Simulation summary

When Ti₄CO (#10) is calculated with PBEsol, the density is 4.938 g/cm^3, the mean NN distance is 2.092 angstrom, the cell parameter a is 4.778 angstrom, the cell length b is 2.974 angstrom, the unit-cell parameter c is 5.196 angstrom and the conventional unit cell angle β is 91.70 degrees.
We ran r²SCAN on CsRb₃AuI₂Cl (#6) and found that its density is 3.914 g/cm^3, its mean NN distance is 3.495 angstrom, its cell parameter a is 8.807 angstrom, its cell length b is 5.069 angstrom, its unit-cell parameter c is 8.819 angstrom and its conventional unit cell angle β is 109.3 degrees.
When K2TeBr6 (I4/m) is calculated with HSE06, the density is 3.544 g/cm^3, the mean NN distance is 2.872 angstrom, the cell parameter a is 7.585 angstrom, the unit-cell parameter c is 11.16 angstrom and the mean distance d_avg of the 12 nearest atoms from the K site is 3.862 angstrom.
When AuLi (#198) is calculated with r²SCAN, the density is 11.05 g/cm^3, the mean NN distance is 2.597 angstrom, the cell parameter a is 4.967 angstrom and the mean distance d_avg of the 7 nearest atoms from the Li site is 2.661 angstrom.
In experiments on WS2 (P63/mmc), the density is 7.5 g/cm³ (hexagonal, 298 K) and a = 3.154, c = 12.362 Å (tungstenite). We ran r2SCAN+rVV10 on tungstenite (tungsten disulphide) (#194) and found that its density is 7.566 g/cm^3, its mean NN distance is 2.409 angstrom, its cell parameter a is 3.173 angstrom, its unit-cell parameter c is 12.48 angstrom and its mean distance d_avg of the 3 nearest atoms from the S site is 2.409 angstrom.
We ran HSE06 on BaCoAsO₆ (#149) and found that its density is 5.099 g/cm^3, its mean NN distance is 1.917 angstrom, its cell parameter a is 4.891 angstrom, its unit-cell parameter c is 5.771 angstrom and its mean distance d_avg of the 6 nearest atoms from the Co site is 1.831 angstrom.
When Ge3Se4 (Pbam) is calculated with PBEsol, the density is 5.362 g/cm^3, the mean NN distance is 2.541 angstrom, the cell parameter a is 7.778 angstrom, the cell length b is 11.27 angstrom, the unit-cell parameter c is 3.773 angstrom and the average distance from the Ge site to its first coordination shell is 2.847 angstrom.
When MgZn3Hg2O6 (Pm) is calculated with HSE06, the density is 8.234 g/cm^3, the mean NN distance is 2.043 angstrom, the cell parameter a is 5.442 angstrom, the cell length b is 3.143 angstrom, the unit-cell parameter c is 8.653 angstrom and the conventional unit cell angle β is 102.1 degrees.
When ordered MgS₀.₂₅Se₀.₂₅Te₀.₅ (#160) is calculated with PBEsol, the density is 3.369 g/cm^3, the mean NN distance is 2.595 angstrom, the cell parameter a is 4.311 angstrom, the unit-cell parameter c is 42.58 angstrom and the mean distance d_avg of the 4 nearest atoms from the Mg site is 2.653 angstrom.
When MgCu₂SnOSe₃ (#8) is calculated with r²SCAN, the density is 5.281 g/cm^3, the mean NN distance is 2.184 angstrom, the cell parameter a is 7.828 angstrom, the cell length b is 7.841 angstrom, the unit-cell parameter c is 6.608 angstrom and the conventional unit cell angle β is 125.8 degrees.
We ran r²SCAN on TiMo2 (Fmmm) and found that its density is 8.387 g/cm^3, its mean NN distance is 2.688 angstrom, its cell parameter a is 3.150 angstrom, its cell length b is 4.559 angstrom, its unit-cell parameter c is 13.22 angstrom and its mean distance d_avg of the 8 nearest atoms from the Ti site is 2.750 angstrom.
When NbSbS (#71) is calculated with r²SCAN, the density is 6.702 g/cm^3, the mean NN distance is 2.592 angstrom, the cell parameter a is 3.591 angstrom, the cell length b is 5.494 angstrom, the unit-cell parameter c is 12.39 angstrom and the mean distance d_avg of the 6 nearest atoms from the Sb site is 2.836 angstrom.